{"compound": "SiC (carborundum)", "space_group": "I-4m2, #119", "system": "biaxially strained by -2% in the (001) plane", "method": "PBEsol", "density of states N(E) averaged over approximately EF ± 0.2 eV [states/eV per atom]": 0.175, "average of the two in-plane principal stresses (tension taken as positive) [GPa]": -5.901}
{"compound": "platinum palladium cobalt silicide PtPd4CoSi3", "space_group": "Pm, #6", "method": "RPBE", "density of states N(E) averaged over approximately EF ± 0.2 eV [states/eV per atom]": 0.436, "spin polarisation of the electronic states near the Fermi level [%]": -52.12, "largest single-site spin moment (m_max) [μB]": 1.229}
{"compound": "iron gallium nitride Fe3GaN", "space_group": "Pm-3m, #221", "method": "LDA", "density of states N(E) averaged over approximately EF ± 0.2 eV [states/eV per atom]": 1.065}
{"compound": "1T-PdSe2", "space_group": "P-3m1", "system": "at 3 GPa", "method": "rSCAN", "density of states N(E) averaged over approximately EF ± 0.2 eV [states/eV per atom]": 0.386, "average Fermi velocity [10⁵ m/s]": 5.764}